Computed values

[r²SCAN] TiN (space group Fm-3m), dissolved Co, rich limits set by the pure elements or spontaneous vacancies, ignoring other compounds (remark: this method missed its lab check): activation energy for Ti-vacancy-mediated diffusion at equilibrium under Ti-rich conditions, referenced to the most stable site = 5.31 eV, activation energy for N-vacancy-mediated diffusion at equilibrium under Ti-rich conditions, referenced to the most stable site = 2.94 eV, activation energy for Ti-vacancy-mediated diffusion at equilibrium under N-rich conditions, referenced to the most stable site = 3.10 eV, activation energy for N-vacancy-mediated diffusion at equilibrium under N-rich conditions, referenced to the most stable site = 9.58 eV
[optB86b-vdW on r²SCAN geometries] Ti5Si3 (space group P63/mcm), dissolved Ag, rich limits set by the pure elements or spontaneous vacancies, ignoring other compounds (remark: the same calculation in r2SCAN missed its lab check): activation energy for Ti-vacancy-mediated diffusion at equilibrium under Ti-rich conditions, referenced to the most stable site = 6.33 eV, activation energy for Ti-vacancy-mediated diffusion at equilibrium under Si-rich conditions, referenced to the most stable site = 4.05 eV